Calculated properties

compound, symmetry, case, functional, remark, result
CsTmZnTe3, Cmcm, -, r2SCAN+rVV10, -, "rms displacement of Zn along the a axis at 298 K 0.127 Å; Zn rms displacement from equilibrium along b, ⟨u_b²⟩^(1/2), at 298 K 0.146 Å; r.m.s. amplitude of thermal vibration of Zn along the c-axis at T = 298 K 0.116 Å; rms displacement of Te along the a axis at 298 K 0.109 Å; Te rms displacement from equilibrium along b, ⟨u_b²⟩^(1/2), at 298 K 0.120 Å; r.m.s. amplitude of thermal vibration of Te along the c-axis at T = 298 K 0.110 Å"
Cd4ZnO5, I4, -, r²SCAN, signs depend on the cell's orientation, piezoelectric constant d14 -0.1 pC/N; piezoelectric constant d15 1.6 pC/N; piezoelectric constant d31 7.6 pC/N; piezoelectric constant d33 -23.6 pC/N
In(NH3)(NH2)F2, P21/c, electrons, r2SCAN with spin–orbit coupling, -, thermoelectric power at 600 K and a carrier density of 1e+18 cm⁻³ -480 uV/K; thermoelectric power at 600 K and a carrier density of 1e+19 cm⁻³ -285 uV/K; thermoelectric power at 600 K and a carrier density of 1e+20 cm⁻³ -114 uV/K
Ta4NbW, P4/mmm, -, PBEsol with spin–orbit coupling, -, intraband plasma frequency Ω_p 7.1 eV; ⟨v_F²⟩^(1/2) 0.55 ×10⁶ m/s; electron–phonon coupling-weighted log-average phonon energy ħω_log 14 meV; Allen–Dynes root-mean-square phonon frequency ω_2 16 meV; product λ⟨ω²⟩ of electron-phonon coupling strength and mean-square phonon energy 180 meV²; energy below which phonons contribute 50% of the EPC constant λ 15 meV
BaSnF6, R-3, -, r²SCAN, -, electron Fröhlich coupling constant 5.08; electron polaron binding energy 196 meV; m*_pol (electron) 2.6 m_0; Fröhlich coupling constant α for holes 34.5; effective longitudinal optical phonon frequency 36 meV
Cu2CdSnTe3S, Cm, -, r2SCAN+rVV10, without LO-TO splitting, maximum zone-center phonon frequency (no LO-TO splitting) 295 cm⁻¹
Be2Si2As3P, C2, electrons as charge carriers, r2SCAN with spin–orbit coupling, -, (S²σ/τ)_max at T = 300 K 8.4 ×10¹⁰ W/(m K² s); (S²σ/τ)_max at T = 600 K 30 ×10¹⁰ W/(m K² s); (S²σ/τ)_max at T = 900 K 60 ×10¹⁰ W/(m K² s)
MnGa2MoO6, C2/c, -, r2SCAN+U, -, Mn-projected ⟨ω_ph⟩ 189 cm⁻¹; Ga-projected ⟨ω_ph⟩ 249 cm⁻¹; Mo-projected ⟨ω_ph⟩ 242 cm⁻¹; O-projected ⟨ω_ph⟩ 453 cm⁻¹
SrTa2O6, C2/m, at 300 K, r²SCAN, -, lattice contribution to the thermal conductivity parallel to a 6.1 W/m-K; lattice thermal conductivity along the b axis 11 W/m-K; lattice thermal conductivity along the c axis 4.2 W/m-K
Ni3B7O13I, F-43c, -, r2SCAN+U, -, Ni-projected ⟨ω_ph⟩ 190 cm⁻¹; B-projected ⟨ω_ph⟩ 854 cm⁻¹; O-projected ⟨ω_ph⟩ 618 cm⁻¹; I-projected ⟨ω_ph⟩ 79 cm⁻¹
Na4SnO3, Cc, hole carriers, r2SCAN with spin–orbit coupling, -, (S²σ/τ)_max at T = 300 K 7.9 ×10¹⁰ W/(m K² s); (S²σ/τ)_max at T = 600 K 15 ×10¹⁰ W/(m K² s); (S²σ/τ)_max at T = 900 K 16 ×10¹⁰ W/(m K² s)
W3MoSe8, P-6m2, -, r²SCAN, -, hole Fröhlich mass 1.0 m_0; Fröhlich effective mass for electrons 0.61 m_0
Mn3CrO6, R-3, -, r2SCAN+U, -, r.m.s. amplitude of thermal vibration of Mn along the c-axis at T = 298 K 0.067 Å; r.m.s. amplitude of thermal vibration of Mn transverse to the c-axis at T = 298 K 0.067 Å; r.m.s. amplitude of thermal vibration of Cr along the c-axis at T = 298 K 0.057 Å; r.m.s. amplitude of thermal vibration of Cr transverse to the c-axis at T = 298 K 0.054 Å; r.m.s. amplitude of thermal vibration of O along the c-axis at T = 298 K 0.070 Å; r.m.s. amplitude of thermal vibration of O transverse to the c-axis at T = 298 K 0.072 Å
BaCrP2O7, P-1, T = 600 K, r2SCAN+U, -, median group velocity of heat-carrying phonons along the direction of lowest thermal conductivity 1.6 km s⁻¹; median lifetime of heat-carrying phonons along the direction of lowest thermal conductivity 3.4 ps
Sc3InS6, R3, -, r²SCAN, -, spontaneous polarisation 60.1 μC/cm2; upper limit of the energy barrier to polarisation reversal 151 meV per atom; upper bound to the double-well depth of the polar distortion 151 meV per atom; upper limit of the intrinsic coercive field 29.8 MV/cm; energy of the nonpolar reference structure relative to the polar phase 151 meV per atom
TiRhSn, Cm, T = 600 K, r²SCAN, -, cubic-to-harmonic force ratio in percent at classical thermal displacements 21; percent 4-phonon contribution to τ⁻¹ of heat-carrying phonons 7; percentage of κ_lat carried by phonon coherences 3